Computed values

| Compound | Symmetry | System | Method | Remark | Result |
|---|---|---|---|---|---|
| CoSi₂(111) (bare, Si-Co-Si termination) | - | O atom (bonded to 2 Si and Co of the surface) of reacted O3 (split into 2 × O (on Si) and O (on Co and Si)), at a coverage of 0.91/nm² | r2SCAN on r2SCAN+rVV10 geometries | other products may be lower | Bader charge of O (ground state) -1.58 e; Bader charge of O (with the core hole, counting its charge) -0.98 e; adsorbate's gain of Bader electrons with the core hole (which overstates the charge transfer) 0.42 |
| hydroxylated m-HfO₂(1̄11) with terminal and bridging OH coverages of 2.3 and 2.3 nm⁻² | - | surface O atom (bonded to 3 Hf, and to Hf of the adsorbate; 1.4 Å below the adsorbate-free surface's top heavy atom) beside the adsorbed product of the step O-H* + O-Hf(C5H5)(NMe2)2* → (O)2Hf(C5H5)(NMe2)* + HNMe2 (earlier: HfCp(NMe2)3 binds at O-H and loses NMe2 as HNMe2), at a coverage of 0.76/nm² | r2SCAN on r2SCAN+rVV10 geometries | the product may have lower forms | Bader charge of O (ground state) -1.37 e; Bader charge of O (with the core hole, counting its charge) -0.83 e |
| H interstitial near the amorphous Al₂O₃/amorphous InGaZnO₄ interface | - | distance to interface 2 = 0.4 Å, in a-InGaZnO₄, CN(O) = 1 at q = +1, CN(In) = 1 at q = -1 | r2SCAN | one site in one model; one charge is only metastable; its depth differs with its charge; the same calculation in HSE06 missed its lab check | transition level above valence band of amorphous InGaZnO4 (+1/-1) 2.59 eV |
| Ru-on-Ru(0001) thermal ALD (precursor: Ru(ethylbenzene)(1,3-butadiene), reactant: NH₃) | - | doses: 10 Pa for 2 s then 100 Pa for 10 s, with 5 s purges, PhEt: ethylbenzene | a mean-field microkinetic model on RPBE//rev-vdW-DF2 (worse than guessing on published processes) | this model missed its lab check; the precursor already loosens a ligand as it lands; the model has no sink for the precursor's carbon, so any that stays limits growth; no growth of Ru, with solid C favoured; that may be false, as this functional puts deposition too far uphill | net Ru growth per cycle (100 °C) 0.00 atoms/nm²; net Ru growth per cycle (200 °C) 0.00 atoms/nm²; net Ru growth per cycle (300 °C) 0.00 atoms/nm²; net Ru growth per cycle (400 °C) 0.013 atoms/nm² |
| lone Rh ad-atom on Ir(100) | - | - | transition-state theory on RPBE with r2SCAN+rVV10's prefactor | the same calculation in r2SCAN+rVV10 missed its lab check on barriers | rate per path of hopping in the easiest direction (25 °C) 0.00025 s⁻¹; rate per path of hopping in the easiest direction (100 °C) 0.42 s⁻¹; rate per path of hopping in the easiest direction (250 °C) 2000 s⁻¹; rate per path of hopping in the easiest direction (400 °C) 220000 s⁻¹ |
| am-Al₂O₃ with a surface F concentration of 7.2 at./nm² | - | surface Al atom (bonded to F and 4 O, and to F of the adsorbate; 1.8 Å below the adsorbate-free surface's top heavy atom) beside intact adsorbed CHF3, at a coverage of 0.90/nm² | r2SCAN+rVV10 | one small patch, and a learned potential made the glass; the surface is metastable, as it has a lower form | bond length Al-F 1.82 Å; shortest bond length Al-O 1.82 Å; longest bond length Al-O 2.00 Å; bond length Al-F (to the adsorbate) 2.02 Å |
| alpha-Si3N4 | P31c | Se on N's site, on the 6c site with 3 Si neighbours at a mean 1.73 Å | r2SCAN | - | unpaired electrons (charge +1) 0.0; unpaired electrons (charge -1) 0.0; unpaired electrons (charge -2) 1; unpaired electrons (charge -3) 0.0; local moment on the Se atom (charge -2, in its PAW sphere) 0.10 μB |
| AlN(101̄0) surface carrying 13.0 adsorbed fluorine atoms per nm², with no adsorbates beforehand | - | 0.93 nm² supercell | r2SCAN+rVV10 | a rebuilt layer, which a real surface needn't reach; from a provisional projection; not fully relaxed | mean F-Al ICOHP (added F bonded to 2 Al) -5.10 eV; mean F-Al bond order ICOBI (added F bonded to 2 Al) 0.38 |
| reaction of H₂O₂ with GeH(OH)₂(SiH₃) in water to give H₂O and Ge(OH)₃(SiH₃) | - | un-ionized molecules at 1 M in pure water, without explicit solvation | PBE0-D3(BJ)/SMD//B3LYP-D4 | checked against only a few measurements | Gibbs energy of reaction at 25 °C -377.8 kJ/mol |
| zincite (zinc oxide) | - | Zn vacancy, N↑ − N↓ equivalent to 3 μB at q = +1 and 2 μB at q = 0 | DD-r2SCAN | - | mass-weighted displacement ΔQ between the charge states (+1/0) 2.85 amu^½ Å; largest displacement of an atom between the charge states (+1/0) 0.17 Å |
| beta-silicon carbide | - | Cl on the C site, 3C polytype, charge +2, spin 1/2, about Td symmetry, nucleus: Si with 4 C at 1.87 to 1.90 Å, 3.13 Å from the atom with the most spin, mean of 12 alike | DD-PBE0 on HSE06 geometries | the cell is far too small for this state | net spin on the atom (in its Voronoi cell) 0.010 electrons |
| 1T-HfS2 | P-3m1 | Si on Hf's site | r2SCAN+rVV10 | - | distance from the Si atom to its nearest neighbour, S (charge +2) 2.14 Å; displacement of the Si atom from the lattice site (charge +2) 0.71 Å; distance from the Si atom to its nearest neighbour, S (charge 0) 2.35 Å; displacement of the Si atom from the lattice site (charge 0) 0.00 Å; distance from the Si atom to its nearest neighbour, S (charge -1) 2.36 Å; displacement of the Si atom from the lattice site (charge -1) 0.01 Å |
| perovskite-type SrTiO₃/CaHfO₃ superlattice with (111) interfaces | - | 2 and 2 cation planes in turn, stress-free, space group R3, pseudocubic axes a ≤ b ≤ c | PBEsol on r2SCAN+rVV10 geometries | not checked against measurements | mean Born effective charge of Sr along a 2.49 e; mean Born effective charge of Sr along b 2.49 e; mean Born effective charge of Sr along c 2.49 e; mean Born effective charge of Ca along a 2.46 e; mean Born effective charge of Ca along b 2.46 e; mean Born effective charge of Ca along c 2.46 e |
| pristine (010) facet of Pnma NiSi (smallest lattice constant b) | - | surface Ni atom (bonded to H and 4 Si, and to Si of the adsorbate; 0.2 Å above the adsorbate-free surface's top heavy atom; one of 2 alike) beside intact adsorbed trisilylamine, at a coverage of 0.89/nm² | PBEsol ΔSCF on r2SCAN+rVV10 geometries | its lab check passed, but had no case like this; the thin slab distorts; the surface is metastable, as it has a lower form; partly dissociated, with a bond stretched by over 18%; at best metastable, as a reacted form is lower | core-level Ni 2p3/2 binding-energy shift (relative to the substrate's own line) 0.01 eV |
| amorphous In-Zn-O with In:Zn = 1:2 | - | O atom (bonded to 4 Zn at 1.95 to 2.03 Å), defect-free, melt-quenched sample 2 | r2SCAN with semicore states | such values missed their lab check; a learned potential made the glass | quadrupole coupling C_Q of ¹⁷O 2.37 MHz |
| electron-attachment-induced cleavage of vapor-phase AsOCl₃ into neutral AsCl₃ and the atomic oxygen anion | - | - | PBE0-D3(BJ)//ωB97X-D3(BJ) | not checked against measurements | thermochemical threshold energy at 0 K 1.51 eV |
| gaseous Ru(allyl)2(CO) | - | name: bis(allyl)(carbonyl)ruthenium | binary-encounter-Bethe (BEB) theory on Hartree-Fock orbitals with an ωB97M-V threshold | not checked against measurements; Hartree-Fock's electronic state may differ from DFT's | peak total electron-impact ionization cross section 22.1 Å²; electron energy at the peak of the ionization cross section 78 eV |
| c-silicon | - | defect pair of a N interstitial defect and an O interstitial defect, charge -1, Cs symmetry, atom: the defect's N, with 3 Si as neighbours | r2SCAN | - | single-atom (Einstein) wavenumber (stiffest axis, with all other atoms held) 879 cm-1; single-atom (Einstein) wavenumber (middle axis, with all other atoms held) 701 cm-1; single-atom (Einstein) wavenumber (softest axis, with all other atoms held) 286 cm-1 |
| pristine RuAl(110) | - | N atom (bonded to 2 H and C, and to Ru of the surface) of intact adsorbed MeNH2, at a coverage of 1.00/nm² | r2SCAN on r2SCAN+rVV10 geometries | - | Bader charge of N (ground state) -1.14 e; Bader charge of N (with the core hole, counting its charge) -1.26 e; adsorbate's gain of Bader electrons with the core hole (which overstates the charge transfer) 0.43 |
| C on Se's site in free-standing monolayer WSe2 (2H) under 4% biaxial tension | - | - | rev-vdW-DF2 | such values missed their lab check | transition level above valence band (0/-1) 1.15 eV; transition level below conduction band (0/-1) -0.06 eV; transition level relative to the vacuum level (0/-1) -4.27 eV |
| ligand-exchange pathway from GaF₃ + BH₃ to GaHF₂ + BH₂F in the gas phase | - | - | CCSD(T)//ωB97X-D3(BJ) | not checked against measurements; its basis overbinds saddles with such heavy atoms, so the barrier is probably too low | transition-state enthalpy at 298 K (relative to the separated reactants, singlet path, step 2 of 2) -96.1 kJ/mol |
| cubic copper (Cu) | #225 | pair of substitutional Ta and Cl atoms on the Cu sublattice, supercell with 108 lattice sites | RPBE on rescaled r2SCAN geometries | not checked against measurements; the interaction reaches far, so further shells and periodic images may matter; only an order of magnitude, with no vibrational entropy | log10 of the equilibrium pairing constant (the pairs' concentration over the product of the lone atoms', all per host atom, in dilute solution at 100 °C) 3.0; log10 of the equilibrium pairing constant (the pairs' concentration over the product of the lone atoms', all per host atom, in dilute solution at 400 °C) 2.4 |
| amorphous InGaZnO4 | - | O atom (bonded to 3 In; 3.21 Å from the defect) at interstitial H (charge -1; as H on metal; nearest metals Zn at 1.6 Å, Ga at 1.8 Å, Ga at 2.7 Å, In at 3.1 Å and Ga at 3.3 Å) | LAK on r2SCAN geometries | such values missed their lab check; a learned potential made the glass; usually not the lowest form at this charge | quadrupole coupling C_Q of ¹⁷O 5.15 MHz |
| Si(nPr)Cl3 adsorbed on bare θ-TaN(0001), ending in Ta | - | coverage 1.12 per nm², intact | r2SCAN+rVV10 | this method missed its lab check; the surface is metastable, as it has a lower form; at best metastable, as a reacted form is lower in r2SCAN+rVV10 | adsorption energy (negative if bound) -0.99 eV |
| gas-phase dissociation SiH3(NEt2)⁺ → SiH3 + NEt2⁺ (rearranged) | - | - | ωB97M-V//ωB97X-D3(BJ) | not checked against measurements | dissociation energy at 0 K 1.02 eV |
| gas-phase reaction e + AsH₂(CF₃) → AsH(CF₃) + H⁺ + 2e | - | - | CCSD(T)//ωB97X-D3(BJ) | not checked against measurements | thermochemical threshold energy at 0 K 16.73 eV |
| e + RuHF₃ → H + RuF₃+ + 2e (dissociative ionization, gas phase) | - | - | r2SCAN-D4//ωB97X-D3(BJ) | not checked against measurements; a ground state's spin is unsure | thermochemical threshold energy at 0 K 12.63 eV |
| the gas-phase dissociative ionization e⁻ + MoMeCl5 → MoMeCl4 + Cl⁺ + 2 e⁻ | - | - | ωB97M-V//ωB97X-D3(BJ) | not checked against measurements | thermochemical threshold energy at 0 K 14.07 eV |
| bare Ta(110) | - | C atom (in C2H3O; bonded to O and C, and to 3 Ta of the surface) of reacted acetic acid (split into C2H3O (on Ta) and OH (on Ta)), coverage 0.81 per nm² | PBEsol ΔSCF on r2SCAN+rVV10 geometries | not checked against measurements; other products may be lower | core-level C 1s binding-energy shift (relative to C bonded to 2 O and C in gaseous AcOH, after adding the adsorbate-free surface's work function) -5.38 eV |
| zinc-blende gallium phosphide | #216 | As on the Ga site, zero net charge | HSE06 | from a small supercell, whose images affect the defect strongly; the force constants are rough | on-site force constant of As (in any direction) 9.4 eV/Å² |
| parallel bilayer of PtSe2 on GaSe in AbbA AbC stacking | - | registry given bottom first, anions in caps, strained to a shared lattice constant a | LDA | not checked against measurements | energy relative to AbbA BcA stacking 79.88 meV per unit cell; interlayer spacing between the facing atomic planes 3.749 Å; electrostatic potential step (vacuum above minus below) -84.7 mV |
| extra magnesium atom in amorphous hydrogenated silicon carbide (a-SiC:H) with H content of 42% | - | net charge +2, Fermi energy at midgap, cell average over ground-state sites | r2SCAN | not checked against measurements; the glass is a bond-switching model | solution energy (against bulk Mg) 2.86 eV; solution energy (against a free Mg atom) 1.15 eV |